OFR2 gives Hg2MgZnSe4 (I-4) a ΔE_mix vs. I-42d HgZnSe2 and I-42d HgMgSe2 of 2.626 meV per atom.